wurtzite-type Al0.67Sc0.33N with lanthanum substituted on 8.33% of the cation sites, (0001) film, -2% biaxial strain, one Al28Sc16La4N48 SQS by r2SCAN+rVV10 => ρ 3.894 g cm⁻³, effective polar phonon frequency perpendicular to c 547 cm^-1, effective polar phonon frequency for E ∥ c 464 cm^-1
polar orthorhombic (Pca21) ZrO2 with Y on 6.25% of the cation sites and compensating vacancies on 1.56% of the O sites, with the dopants filling adjacent cation planes in turn, normal to the polar phase's c axis, stress-free, Zr30Y2O63 cell by r2SCAN+rVV10 => ρ 5.947 g cm⁻³, effective polar optical phonon frequency 279 cm^-1
tetragonal (P42/nmc) Hf0.5Zr0.5O2 with Gd on 12.5% of the cation sites and compensating vacancies on 3.12% of the O sites, clamped to the polar phase's (111) plane at -2% biaxial strain, in its own lowest orientation, one quasi-random Hf14Zr14Gd4O62 cell by r2SCAN+rVV10 (remark: the tetragonal cell is distorted, and is tetragonal only on average; nearer to cubic than to tetragonal) => ρ 8.361 g cm⁻³, effective polar optical phonon frequency 268 cm^-1
cubic Ta (space group Im-3m, cubic), P randomly substituted for Ta, 6.0 defects per 100 lattice sites by PBEsol => mass density 16.5 g cm⁻³, volume change relative to the perfect crystal with the same number of lattice sites (uncertainty at least 0.5 percentage points) -1.6 %
tetragonal CuAl2 (space group I4/mcm, tetragonal), atomic site-swapping disorder, long-range order parameter S = 0.89, with 1 fully ordered and 0 fully disordered by PBEsol => mass density 4.48 g cm⁻³, volume change relative to the perfect crystal with the same number of lattice sites (uncertainty at least 0.5 percentage points) 0.3 %
solid Ta(tBu-amd)2(NtBu)F, type: molecular crystal, space group: P21/c, Z (primitive): 4, model: ordered (actual crystal disordered) by rev-vdW-DF2 => mass density 1.436 g cm⁻³, length of the unique-axis lattice vector 10.117 Å
cadmium-doped tetragonal HfO2 (space group P42/nmc) with Cd on 6.25% of its cation sites and compensating vacancies on 3.12% of its O sites, σ = 0, single SQS configuration, Hf30Cd2O62 by r2SCAN+rVV10 (remark: the tetragonal cell is distorted, and is tetragonal only on average) => ρ 10.275 g cm⁻³, effective polar optical phonon frequency 263 cm^-1
solid C2H4Cl6Si2 (SMILES Cl[Si](Cl)(Cl)CC[Si](Cl)(Cl)Cl), molecular crystal, space group P21/c, 2 formula units per primitive cell by rev-vdW-DF2 => mass density 1.840 g cm⁻³, length of the unique-axis lattice vector 9.369 Å, lowest optical phonon frequency at Γ 35 cm^-1
orthorhombic NiSi (space group Pnma, orthorhombic), randomly located carbon interstitial defects (C_i), 3.1 defects/100 lattice sites, MLIP-chosen starting site by PBEsol (remark: the interstitials may not be on their most stable site; many defects may have changed form on relaxing) => mass density 6.02 g cm⁻³, volume change relative to the perfect crystal with the same number of lattice sites (uncertainty at least 0.5 percentage points) 2.0 %
vacancy-compensated Y-doped HfO2 (monoclinic, P21/c) with 6.25% Y on cation sites and 1.56% vacancies on O sites, in-plane lattice fixed to the polar phase's (001) plane at +3% biaxial strain, most stable orientation of this phase, one Hf30Y2O63 special quasirandom structure by r2SCAN+rVV10 => ρ 9.648 g cm⁻³, effective polar optical phonon frequency 333 cm^-1
amorphous phase of Ir65C35, amorphized by a melt-quench cycle by PBEsol (remark: some light atoms bonded to each other; a learned potential made the glass) => ρ 16.7 g cm⁻³
polar Pca2₁ phase of Hf0.5Zr0.5O2 with 6.25 cat.% Y and compensating vacancies on 1.56% of O sites, (111) film, -1% biaxial strain, one Hf15Zr15Y2O63 SQS by r2SCAN+rVV10 => ρ 8.101 g cm⁻³, effective polar optical phonon frequency 311 cm^-1